Simulation summary

Calculations on Fe3CoN4 in P-43m with PBEsol+DMFT yield a largest persistent d-electron local moment in the paramagnet of 0.278 μB, a maximum short-time (τ = 0) d-shell moment of 1.835 μB and a m*/m_band of 1.414.

With evGW0@r²SCAN, we obtain for monoclinic Cd₂Zn₂Se₃Te in C2 (+1% biaxial strain parallel to (001), zero out-of-plane strain) a theoretical VBM–CBM gap of 1.72 eV.

With PBEsol, we obtain for orthorhombic Ag₉Li in Pmmm (at the lattice parameters of Ag₉Cu) a theoretical VBM–CBM gap of 0.00 eV.

Calculations on tetragonal CaRuO₄ in I4₁/amd ((001) in-plane biaxial strain of -2%) with PBEsol+DMFT yield a largest persistent d-electron local moment in the paramagnet of 1.243 μB and a maximum short-time (τ = 0) d-shell moment of 1.937 μB.